{"formula": "Cu2ZrSn", "sg": "P63/mmc", "xc": "DFT (r2SCAN)", "shear modulus [GPa]": 55, "Young's modulus [GPa]": 144}
{"formula": "Mn3O4", "sg": "I41/amd", "xc": "r2SCAN+U", "shear modulus [GPa]": 50, "Young's modulus [GPa]": 133}
{"formula": "ZrTa2C3", "sg": "P-3m1", "xc": "DFT (r2SCAN)", "shear modulus [GPa]": 216, "Young's modulus [GPa]": 523}
{"formula": "AlSiCN", "sg": "P3m1", "xc": "r2SCAN+rVV10", "shear modulus [GPa]": 157, "Young's modulus [GPa]": 380}
{"formula": "CaMgFe4", "sg": "F-43m", "xc": "DFT (r2SCAN)", "shear modulus [GPa]": 38, "Young's modulus [GPa]": 99}
{"formula": "TaW3", "sg": "Immm", "xc": "DFT (r2SCAN)", "shear modulus [GPa]": 131, "Young's modulus [GPa]": 341}
{"formula": "VO2(B)", "sg": "C2/m", "xc": "r2SCAN+U", "shear modulus [GPa]": 62.8, "Young's modulus [GPa]": 169}
{"formula": "SrNiSi3", "sg": "I4mm", "xc": "DFT (r2SCAN)", "shear modulus [GPa]": 62.8, "Young's modulus [GPa]": 155}
{"formula": "eta-carbide Ni3Mo3C", "xc": "DFT (r2SCAN)", "shear modulus [GPa]": 121, "Young's modulus [GPa]": 318}
{"formula": "Mo3Si4", "sg": "I4/mmm", "xc": "DFT (r2SCAN)", "shear modulus [GPa]": 176, "Young's modulus [GPa]": 420}
{"formula": "Zn2CaO3", "sg": "Imm2", "xc": "DFT (r2SCAN)", "shear modulus [GPa]": 25, "Young's modulus [GPa]": 71}
{"formula": "TiGeSb", "sg": "P4/nmm", "xc": "DFT (r2SCAN)", "shear modulus [GPa]": 85, "Young's modulus [GPa]": 202}
{"formula": "AsSe2", "sg": "C2", "xc": "r2SCAN+rVV10", "shear modulus [GPa]": 9, "Young's modulus [GPa]": 24}
{"formula": "BeLi2I4", "sg": "I-4", "xc": "r2SCAN+rVV10", "shear modulus [GPa]": 8, "Young's modulus [GPa]": 21}
{"formula": "Cr2CaSe4", "sg": "P2/m", "xc": "DFT (r2SCAN)", "shear modulus [GPa]": 35, "Young's modulus [GPa]": 88}
{"formula": "CuGdO2", "sg": "R-3m", "xc": "DFT (r2SCAN)", "shear modulus [GPa]": 33, "Young's modulus [GPa]": 90}